Relaxed structures from a DFT study of the gas-phase ligand exchange Al(CH3)2Cl + Si(CH3)3(N(CH3)2) → Al(N(CH3)2)(CH3)2 + SiCl(CH3)3

They can include metastable forms and fragments. Learned potentials proposed many of the starting structures.

The reactants' complex (1 Al, 7 C, 1 Cl, 21 H, 1 N and 1 Si atoms, singlet), relaxed in ωB97X-D3(BJ):
32
pbc="F F F"
Al 0.396 -1.685 0.739
C 2.173 -2.095 1.473
H 2.179 -3.162 1.762
H 2.422 -1.525 2.383
H 3.006 -1.967 0.758
C -0.207 -2.849 -0.722
H -0.395 -3.849 -0.289
H 0.569 -2.989 -1.494
H -1.137 -2.552 -1.23
Cl -1.072 -1.449 2.321
C 1.439 0.972 0.931
H 1.035 0.933 1.951
H 1.534 2.025 0.617
H 2.436 0.514 0.935
N 0.547 0.218 0.014
C 1.225 0.045 -1.295
H 2.08 -0.639 -1.183
H 0.528 -0.394 -2.021
H 1.594 1.007 -1.681
Si -1.025 1.126 -0.198
C -2.335 -0.02 -0.84
H -3.251 0.573 -1.004
H -2.058 -0.476 -1.801
H -2.566 -0.818 -0.122
C -1.508 1.929 1.408
H -0.819 2.739 1.689
H -2.506 2.378 1.27
H -1.572 1.206 2.231
C -0.71 2.476 -1.456
H -0.548 2.088 -2.472
H -1.601 3.125 -1.49
H 0.145 3.116 -1.187
